Calculated properties

Formula	Space group	Case	Theory	Remark	Result
ordered Mg0.25Zn0.75Se	P-43m	aluminum substitutional on magnesium (Al_{Mg}), ordered alloy, chemical potentials referenced to the elemental phases	r²SCAN with HSE06 band edges	not checked against measurements	midgap formation energy 0.62 eV; energetically most favorable charge state, Fermi level halfway between VBM and CBM 1 e
luzonite Ga0.75Al0.25As	P-43m	gadolinium substitutional on aluminum (Gd_{Al}), ordered alloy, chemical potentials referenced to the elemental phases	r²SCAN with HSE06 band edges	the guest's 4f shell is frozen; not checked against measurements	midgap formation energy 0.10 eV; energetically most favorable charge state, Fermi level halfway between VBM and CBM 0.00 e
Y3Al5O12 garnet	-	beryllium substitutional on yttrium (Be_{Y}), each chemical potential set to the energy per atom of the pure element	rev-vdW-DF2 with HSE06 band edges	not checked against measurements	midgap formation energy 5.68 eV; energetically most favorable charge state, Fermi level halfway between VBM and CBM -1 e
ordered In0.25Al0.75As	P-43m	lithium substitutional on indium (Li_{In}), ordered alloy, chemical potentials referenced to the elemental phases	HSE06	not checked against measurements	midgap formation energy 0.71 eV; energetically most favorable charge state, Fermi level halfway between VBM and CBM -2 e; E_f(q = 0, E_F = E_VBM) 2.06 eV; E_f(q = -2, E_F = E_VBM) 2.87 eV